First-principles data

* gaseous Zn(OSiH3)⁺, singlet, cation of: (siloxo)zinc: ωB97X-D3(BJ) (remark: the ion is at best metastable) Zn-O internuclear distance 1.730 angstrom
* alpha-quartz SiO2 in P3221, C on Si's site next to F on O's site, charge -1, C1 symmetry: r2SCAN average C–O bond length over 2 bonds to the defect C 1.408 angstrom, F–Si bond length at the defect 1.655 angstrom, total spin magnetic moment 0 Bohr magnetons
* amorphous In2O3, O atom (bonded to 4 In; 3.28 Å from the defect) at an O vacancy holding one H (charge +1; as H on metal; the missing O was bonded to 3 In; nearest metals In at 2.3 Å, In at 2.7 Å, In at 2.8 Å, In at 2.8 Å and In at 3.6 Å): HSE06 on r²SCAN geometries (remark: such values missed their lab check; a learned potential made the glass) C_Q (e²qQ/h) of ¹⁷O -2.29 MHz
* hexagonal close-packed Re: PBEsol + Boltzmann transport (remark: the lattice has imaginary phonons at 295 K in one or more functionals) ρa(673 K), phonon-limited 33.9 μΩ cm, ρc(673 K), phonon-limited 23.7 μΩ cm, directionally averaged electron-phonon resistivity at 673 K 29.6 μΩ cm
* gas-phase dissociation SiMe(NMe2)2⁻ → SiMe(NMe2) + NMe2⁻: ωB97M-V//ωB97X-D3(BJ) (remark: not checked against measurements) 0 K dissociation energy 2.66 eV
* gaseous SeOF3, name: trifluorooxoselenium: ωB97M-V//ωB97X-D3(BJ) oxygen 2p content of the orbital containing the added electron in the relaxed negative ion 37 %, fluorine 2p content of the orbital containing the added electron in the relaxed negative ion 37 %, selenium 4s content of the orbital containing the added electron in the relaxed negative ion 12 %, selenium 4p content of the orbital containing the added electron in the relaxed negative ion 10 %, excess-electron orbital RMS radius (optimised anion) 1.8 angstrom
* freestanding (100)-oriented HfO2 thin film 5 cation layers thick, cut from the ferroelectric orthorhombic Pca2_1 phase, bulk polarization along c, pristine surfaces: r²SCAN+rVV10 (remark: the same calculation in HSE06 missed its lab check; the k-mesh can miss a band edge) bulk-referenced ionization potential (average of the two surfaces) 8.02 eV
* beta-Si3N4, C_Si–H_i center, spin magnetic moments of 1 and 0 μB in charge states 0 and -1, respectively, metastable in charge state -1: HISS (remark: one charge is never the lowest (negative U); it has rearranged away from the named sites) ΔQ (0/-1) 1.43 amu^½ Å, maximum displacement of any atom between the q = 0 and q = -1 geometries 0.35 angstrom
* H2F3⁻ attack on a GeH2(SiH3)-SiH3 cluster representing SiGe with Ge–Si bond rupture in aqueous medium, 1 M etchant, +3 explicit H2O, direct reaction, no adduct formed: PBE0-D3(BJ)/SMD//B3LYP-D4 (remark: this method missed its lab check; the change with temperature is unreliable; ωB97M-V's barriers for Ge and SiGe are far above those from measured etch rates) log10 k (Eyring, per bond, k in s⁻¹, 80 °C, 1 M etchant) -14.1
* (110) surface of molybdenum with a 2×1 superstructure of oxygen in threefold hollows at half-monolayer coverage, Cl atom (bonded to 3 Mo of the surface) of adsorbed atomic Cl, adsorbed at an areal density of 0.89/nm²: r²SCAN ΔSCF on r²SCAN+rVV10 geometries Cl 2p3/2 BE (vs. EF, one-point calibration to experiment) 198.89 eV
* non-crystalline In–Ga–Zn oxide with [In]:[Ga]:[Zn] = 1:3:2, O atom (bonded to 1 In, 1 Ga and 2 Zn; 3.30 Å from the defect) at interstitial H (charge -1; as a hydroxyl; nearest metals Ga at 2.4 Å, Ga at 2.5 Å, Zn at 2.6 Å, Zn at 2.7 Å and In at 2.8 Å): HSE06 on r²SCAN geometries (remark: such values missed their lab check; a learned potential made the glass; metals trap two of the electrons, and in HSE06 such forms are almost never as stable as charge +1) C_Q (e²qQ/h) of ¹⁷O -2.15 MHz
* LuRh3B2 in P6/mmm, after r2SCAN structural relaxation: PBEsol + Boltzmann transport with a constant mean free path (remark: not checked against measurements) three-axis average of the transverse orbital MR at a field-mean free path product of 100 T nm 1.5 %, three-axis average of the transverse orbital MR at a field-mean free path product of 1000 T nm 49 %, orbital Δρ/ρ (B ∥ I, three-axis average, Bℓ = 100 T nm) 0.69 %, orbital Δρ/ρ (B ∥ I, three-axis average, Bℓ = 1000 T nm) 15 %
* S at the Cu(111)/Ta-terminated rock-salt TaN(111) coincidence interface, 0.72 nm² of interface per solute atom, surface cell ratio 13:9, relative rotation 13.9°, residual TaN strain -2.3% / -2.3%: RPBE (remark: the same calculation in r2SCAN missed its lab check; an idealized interface, with no sites tried inside the TaN; the partner has distorted; the conductor would break within itself first) Rice-Wang ΔW_sep per solute, solute retained on the cleaved Cu surface (< 0 embrittling) -0.99 eV
* Ti(N(CH3)2)2Cl2 adsorbed on Al-terminated γ-TiAl(110): RPBE//rev-vdW-DF2 (remark: the same calculation in rev-vdW-DF2 missed its lab check) E_ads (negative if bound) -0.43 eV, ΔEf (vs. Ti(s), CH4(g), NH3(g), HCl(g), H2(g)) 0.61 eV
* gas-phase GeHF3 fragmenting into GeF3 and atomic hydrogen: CCSD(T)//ωB97X-D3(BJ) (remark: not checked against measurements) bond dissociation energy at 0 K 3.73 eV
* layered hexagonal (held flat) AlN with Zn on 4.17% of the cation sites and Hf on 4.17% of the cation sites, stress-free, one quasi-random Al44Zn2Hf2N48 cell: LDA (remark: not checked against measurements) lattice parameter a 3.299 angstrom, c lattice parameter 4.153 angstrom
* α-GaN, gold diffusing interstitially, path: the lowest for long-range travel within one plane, charge +1: r2SCAN (remark: not checked against measurements) Em 1.03 eV, ΔVm (> 0 if the migration barrier rises under compression) 1.2 Å³, dE_m/dε for in-plane biaxial strain, (001) plane (ε > 0 in tension) -158 meV/%, minimum strain derivative of the migration barrier over orientations, uniaxial stress along [100] (tensile strain positive) -102 meV/%, largest (most positive) strain coefficient of the migration energy among orientations, under uniaxial tension along [100] 42 meV/%
* atomic O adsorbed on chlorinated α-Al2O3(0001), with 5.1 terminal Cl and 5.1 bridging OH per nm², areal density of adsorbates: 0.73 nm⁻²: r²SCAN+rVV10 (remark: not checked against measurements; at best metastable, as a reacted form is lower in r2SCAN+rVV10; a bond of the surface opens) adsorption energy E_ads (negative = exothermic) -1.71 eV, adsorption energy using one-half the total energy of free O2 as the zero 1.12 eV
* gas-phase ion-pair formation e⁻ + Ru(cod)(CO) → Ru(cod)⁻ + CO⁺ + e⁻, cod: 1,5-cyclooctadiene: PBE0-D3(BJ)//ωB97X-D3(BJ) (remark: not checked against measurements) thermochemical threshold Eth(0 K) 15.68 eV
* polar Pca2₁ HfO2 containing Sr on 3.12% of cation sites together with compensating O-site vacancies on 1.56% of O sites, (001) thin film under +1% biaxial strain, one quasirandom Hf31SrO63 supercell: r²SCAN+rVV10 (remark: not checked against measurements) lattice parameter a 5.296 angstrom, unit-cell parameter b 5.073 angstrom, c lattice parameter 5.037 angstrom
* RuI(CO)2⁺ + CO dissociation channel of isolated RuI(CO)3⁺: ωB97M-V//ωB97X-D3(BJ) (remark: not checked against measurements) 0 K dissociation energy 1.68 eV
* reaction Al(acac)Cl2* → AlCl2* + acac* on Al-terminated θ-CuAl2(001), acac: acetylacetonate: optB88-vdW//rev-vdW-DF2 (remark: the same calculation in rev-vdW-DF2 missed its lab check; DFT didn't follow the whole path) transition-state level on the energy profile, with the gas-phase reactant as zero -1.16 eV
* monoclinic ZrO2, H_i–O_i center, net charge +1, at the O lattice position having 3 Zr atoms 2.05 to 2.16 Å away: r2SCAN (remark: such values missed their lab check, which had only other elements) initial-state chemical shift of the zirconium 3d binding energy for one atom 1.7 Å from the centre of the defect, referenced to the perfect lattice 0.41 eV, initial-state chemical shift of the zirconium 3d binding energy for one atom 2.2 Å from the centre of the defect, referenced to the perfect lattice 0.39 eV, initial-state chemical shift of the zirconium 3d binding energy for one atom 2.5 Å from the centre of the defect, referenced to the perfect lattice 0.33 eV, initial-state chemical shift of the zirconium 3d binding energy for one atom 3.5 Å from the centre of the defect, referenced to the perfect lattice 0.42 eV, initial-state chemical shift of the zirconium 3d binding energy for one atom 4.1 Å from the centre of the defect, referenced to the perfect lattice 0.16 eV
* Al5Mo in R-3c, Mo_i defect: r²SCAN + dilute-defect thermodynamics (remark: not checked against measurements; a host atom left its site as it relaxed; may depend on the cell's size) E_f,eff (low T, stoichiometric composition) 6.50 eV